First-principles data

Crystal	Space group	Functional	Result	experiment
La4O4Se3	Amm2	r2SCAN meta-GGA	ε$_{inf}$ 7.14; min ω$_{opt}$(Γ) 42 cm-1; highest Γ-point phonon frequency including LO–TO splitting 508 cm-1; mean infrared-active phonon frequency 72 cm-1	-
Be2 O7 P2	C2/m, no. 12	r2SCAN meta-GGA	ε$_{inf}$ 2.24	-
RbNaTa2O6	Pmm2	r2SCAN meta-GGA	ε$_{inf}$ 4.75; wavenumber of the softest optical phonon 49 cm-1; highest Γ-point phonon frequency including LO–TO splitting 897 cm-1; ν(Na) for oscillation in unison with its own images 122 cm-1	-
Na2ZnTiO4	P2/c	r2SCAN meta-GGA	ε$_{inf}$ 4.05; min ω$_{opt}$(Γ) 101 cm-1; highest Γ-point phonon frequency including LO–TO splitting 678 cm-1; lowest polar phonon frequency 101 cm-1; static birefringence 5.62	-
Ag1 F5 Mg1 Pb1	C2/c, no. 15	r2SCAN meta-GGA	ε$_{inf}$ 3.09; min ω$_{opt}$(Γ) 29 cm-1; highest Γ-point phonon frequency including LO–TO splitting 545 cm-1; Pekar factor 1/ε$_{∞}$ − 1/ε_0 0.286	-
Ba2 O6 Sm1 Ta1	C2/m, no. 12	r2SCAN meta-GGA	ε$_{inf}$ 4.31; min ω$_{opt}$(Γ) 44 cm-1; highest Γ-point phonon frequency including LO–TO splitting 806 cm-1; mean infrared-active phonon frequency 130 cm-1	-
Cs2LiInF6	Fm-3m	HSE06 hybrid DFT	ε$_{inf}$ 2.27; min ω$_{opt}$(Γ) 34 cm-1; highest Γ-point phonon frequency including LO–TO splitting 456 cm-1	-
β-Ga2Se3	Cc	r2SCAN meta-GGA	ε$_{inf}$ 6.94; min ω$_{opt}$(Γ) 56 cm-1; highest Γ-point phonon frequency including LO–TO splitting 298 cm-1	Ga2Se3 (phase not stated): electronic permittivity 8.9
rorisite (CaClF)	-	r2SCAN meta-GGA	ε$_{inf}$ 2.89; min ω$_{opt}$(Γ) 145 cm-1; highest Γ-point phonon frequency including LO–TO splitting 440 cm-1; mean infrared-active phonon frequency 172 cm-1	-
Be1 Li2 Se2	Ibam, no. 72	r2SCAN meta-GGA	ε$_{inf}$ 4.50	-
famatinite-type In$_{0.25}$Ga$_{0.75}$P	-	r2SCAN meta-GGA	ε$_{inf}$ 9.53; min ω$_{opt}$(Γ) 94 cm-1; highest Γ-point phonon frequency including LO–TO splitting 395 cm-1	-
Ba2 Br6 Sr1	I4/mmm, no. 139	r2SCAN meta-GGA	ε$_{inf}$ 3.13	-